Computed values

Compound & Space group & Case & Theory & Result \\
\hline
Sn2STe & Cm & (010) surface plane, film 4.3 angstroms in thickness & PET-OMat-S (machine-learned potential) & surface energy 0.1 J/m² \\
Pt4InSb & C2/m & - & PBEsol & volume 19 Å³ per atom \\